First-principles data

r2SCAN+U run on Ca2Cu3Mn3Ti2Tc6O24 [P2, no. 3] finished: mass density = 5.84 g/cm^3, energy relative to competing phases = 48 meV atom⁻¹